Within r2SCAN+rVV10, Cr<sub>3</sub>RhTe<sub>8</sub> [#166] is found to have a monolayer total magnetic moment of 7.55 μB per formula unit, a monolayer thickness excluding van der Waals radii of 3.38 Å, a layer strain upon isolation from the bulk of -2.9 %, an interlayer d-spacing of the bulk of 6.40 Å and a nearest atom-pair distance across the interlayer gap of 3.89 Å.
Cr₂USe₆ [C2/m] was studied in r2SCAN+rVV10, where its monolayer total magnetic moment equals 6 μB per formula unit, its monolayer thickness excluding van der Waals radii equals 3.25 Å, its interlayer d-spacing of the bulk equals 6.00 Å and its nearest atom-pair distance across the interlayer gap equals 3.68 Å.
Within r2SCAN+rVV10, ZnIrCl<sub>6</sub> [#5] is found to have a monolayer total magnetic moment of 1 μB per formula unit, a monolayer thickness excluding van der Waals radii of 2.66 Å, a layer strain upon isolation from the bulk of 0.2 %, an interlayer d-spacing of the bulk of 5.62 Å and a nearest atom-pair distance across the interlayer gap of 3.49 Å.
Within r2SCAN+rVV10, ZrVTe<sub>4</sub> [#12] is found to have a monolayer total magnetic moment of 1.48 μB per formula unit, a monolayer thickness excluding van der Waals radii of 3.62 Å, a layer strain upon isolation from the bulk of -0.8 %, an interlayer d-spacing of the bulk of 6.70 Å and a nearest atom-pair distance across the interlayer gap of 3.80 Å.